HSE06-D3(BJ) predicts that the band of the antisymmetric N-H stretch of weakly hydrogen-bonded NH2 bonded to Si (3 modes per cell) at the reacting site before the step N-H* + RuCp2 → N-Ru(C5H5)* + CpH on (0001)-oriented β-Si3N4 with 6.0 NH2 and 6.0 NH surface species per nm² (1.5 nm² supercell) has an average bond length for the stretching mode of 1.009 Å. rev-vdW-DF2 gives the band of the Mo-O stretch of O bonded to Mo (one mode per cell) at the reacting site after the step O-H* + O-MoOCl3* → (O)2MoOCl2* + HCl (earlier: MoOCl4 binds at O-H and loses Cl as HCl) on amorphous SiO2 with 4.1 OH per nm² (1.5 nm² cell) (remark: one small patch, and a learned potential made the glass; the product may have lower forms) an average bond length for the stretching mode of 1.670 Å.